Calculated properties

formula; symmetry; method; average Bader volume per Ca atom [Å³]; average Bader volume per Mo atom [Å³]; average Bader volume per Ta atom [Å³]; average Bader volume per O atom [Å³]
Ca2 Mo1 O6 Ta1; #14; r²SCAN+U; 11.5; 12.2; 8.9; 13.1